{"formula": "(100) Pd7Sc3 surface", "sg": "C2/m", "case": "7.0 Å thin film", "xc": "WC", "remark": "doubtful", "D(E) averaged from about 0.2 eV below to about 0.2 eV above E_F [states/eV per atom]": 0.485}
{"formula": "(10-10) PRhTi surface", "sg": "P-62m", "case": "16.2 Å thin film", "xc": "MS-PBEl", "D(E) averaged from about 0.2 eV below to about 0.2 eV above E_F [states/eV per atom]": 0.786}
{"formula": "(11-20) BiGa4In surface", "sg": "P6/mmm", "case": "7.1 Å thin film", "xc": "PBEsol+D3", "remark": "doubtful", "D(E) averaged from about 0.2 eV below to about 0.2 eV above E_F [states/eV per atom]": 0.415}
{"formula": "BiHfSbZr", "case": "slab cut parallel to the (11-20) plane, ~10 Å thick, outermost Bi replaced by Sn", "xc": "HSE06", "D(E) averaged from about 0.2 eV below to about 0.2 eV above E_F [states/eV per atom]": 0.490}
{"formula": "Y3RhNi", "sg": "P21/m", "xc": "LDA", "D(E) averaged from about 0.2 eV below to about 0.2 eV above E_F [states/eV per atom]": 0.813}
{"formula": "(100) CaGa3Ir surface", "sg": "I4mm", "case": "8.4 Å thin film", "xc": "PBEsol", "D(E) averaged from about 0.2 eV below to about 0.2 eV above E_F [states/eV per atom]": 0.542}
{"formula": "(101) As2SbSn4 surface", "sg": "I-42m", "case": "15.7 Å thin film", "xc": "LDA", "D(E) averaged from about 0.2 eV below to about 0.2 eV above E_F [states/eV per atom]": 0.398}
{"formula": "(110) Co4CuTi5 surface", "sg": "P4/mmm", "case": "4.1 Å thin film", "xc": "PBEsol", "D(E) averaged from about 0.2 eV below to about 0.2 eV above E_F [states/eV per atom]": 0.896, "largest atomic spin magnetic moment [μ_B]": 0.000}
{"formula": "(100) CaGe2NiSi surface", "sg": "I4mm", "case": "6.3 Å thin film", "xc": "PBEsol", "remark": "doubtful", "D(E) averaged from about 0.2 eV below to about 0.2 eV above E_F [states/eV per atom]": 0.495}
{"formula": "AuMg3Pd2Sc3", "case": "slab cut parallel to the (10-10) plane, around 12 Å in thickness, indices relative to the ordered structure's axes", "xc": "GAM", "D(E) averaged from about 0.2 eV below to about 0.2 eV above E_F [states/eV per atom]": 0.927}
{"formula": "ordered ZrNi2In0.5Ga0.5", "sg": "P-3m1", "xc": "PBEsol", "D(E) averaged from about 0.2 eV below to about 0.2 eV above E_F [states/eV per atom]": 0.645}
{"formula": "BCMo2", "sg": "Cmcm", "xc": "BEEF-vdW", "D(E) averaged from about 0.2 eV below to about 0.2 eV above E_F [states/eV per atom]": 0.389}